First-principles data

Crystal  Space group  Case  Functional  Remark  Result  experiment
AuCl₆Cs₂Mn  P3̄m1  at 2 GPa  PBE  -  volume change -10.86 %  -
C₆Nb₅  P6₃/mcm  -  LDA  -  ΔE_f -0.12 eV atom⁻¹  -
CuSn₃Zr₅  P6₃/mcm  -  PBEsol  -  density of states within about 0.4 eV of the Fermi energy 0.771 states/eV per atom  -
I₂SnSr  P3̄m1  -  SevenNet-l3i5 (machine-learned potential)  -  cell volume per atom 47.9 Å3/atom  -
rock-salt NaBr  Fm-3m  -  PBE  -  static dielectric constant 7.2  static permittivity 6.44 (298 K, at 1.6 kHz)
CoMnO₆Y₂  P6̄m2  -  PBE  not the ground state  density of states within about 0.2 eV of the Fermi energy 0.431 states/eV per atom; electron spin polarization in an energy window around E_F -68.74 %; maximum local spin moment 3.600 μB  -
ScGa2AlO6  R3  R3 order with 50% unlike pairs  PBE  -  cell volume per atom 10.1 Å3/atom  -
Al₃SSe₂  Cm  -  PBE+D3(BJ)  doubtful  conduction-band effective mass 0.45 m0  -
AlFeLa₂O₆  P4/mmm  at 20 GPa  PBE+U  -  density of states within about 0.2 eV of the Fermi energy 0.043 states/eV per atom; electron spin polarization in an energy window around E_F -9.59 %  -
GeMg₂O₆Sn  R3  -  r²SCAN0  -  calculated smallest valence-to-conduction band gap at the same k-point 6.266 eV  -
Co₂Fe₅PdPt₂  P4/mmm  -  PBEsol  -  net spin moment 1.82 μ_B/atom  -
MgO₃Zn₂  Cc  -  PBE  -  calculated density 4.566 g/cc; average nearest-neighbor distance ⟨d_NN⟩ 1.990 Å; lattice parameter along the a axis 5.655 Å; b-axis length 9.785 Å; unit cell dimension c 5.668 Å; ∠(a, c) of the conventional cell 109.6 deg  -
Si₅Sn₃  R3m  -  MACE-MPA-0 (machine-learned potential)  without LO-TO splitting  maximum zone-center phonon frequency (no LO-TO splitting) 408 cm^-1  -
sodium niobate (NaNbO₃)  R3m  +1.5% biaxial strain in the (0001) plane  r²SCAN  -  E_strain 4.830 meV/atom; avg. in-plane stress (+ = tension) 4.072 GPa  -
Co₆PbSb  P4/mmm  -  PBE  -  calculated density 10.73 g/cc; average nearest-neighbor distance ⟨d_NN⟩ 2.621 Å; lattice parameter along the a axis 3.751 Å; unit cell dimension c 7.503 Å; average of the 12 shortest interatomic distances from the Co site 2.653 Å  -
InGaN2  P-4m2  -3% biaxial strain in the (001) plane, other dimensions held  PBE  -  average nearest-neighbor distance ⟨d_NN⟩ 1.998 Å; shortest Ga–neighbor distance in the first coordination shell 1.956 Å; longest Ga bond length in the first coordination shell 1.956 Å  -
Hf₃O₈Zr  P4̄2m  -0.5% uniaxial strain along [001]  PBE  -  conduction-band effective mass 0.90 m0  -
aluminum antimonide (AlSb)  Cmcm  -  LDA  doubtful: it includes the strain energy of another functional's geometry  energy relative to zinc blende 156.7 meV/atom  -
AlGa₃O₉Ti₂  P3̄m1  -  PBE  -  ΔE_f -1.97 eV atom⁻¹  -
HfN  Fm-3m  on the lattice of NbN  PET-OMAD-S (machine-learned potential)  without LO-TO splitting  maximum zone-center phonon frequency (no LO-TO splitting) 597 cm^-1  -
HgK₂Te₄Ti  I4̄2m  -3% biaxial strain in the (001) plane  PBE  -  E_strain 7.433 meV/atom; avg. in-plane stress (+ = tension) -1.153 GPa  -
Al₅Ga₂InN₈  P4̄2m  -1.5% biaxial strain in the (001) plane, other dimensions held  PBE  -  conduction-band effective mass 0.25 m0  -
InNi₂Sb  Immm  at 4 GPa  PET-OMat-S (machine-learned potential)  -  cell volume per atom 15.8 Å3/atom  -
Al2InN3  Cmc21  +3% biaxial strain in the (001) plane  HSE06@PBE  -  calculated smallest valence-to-conduction band gap at the same k-point 2.884 eV  -